YAl7N8 (yttrium aluminum nitride) [Cmmm] | GGA-PBEsol | length of lattice vector a 5.915 Å | lattice parameter b 8.313 Å | lattice parameter c 5.942 Å | density 4.431 g cm⁻³ | mean distance to the closest neighbouring atom 2.009 Å
Pb2SnTiO6 (lead tin titanium oxide) [P4mm] | GGA-PBE | volume per atom 13.8 Å³/atom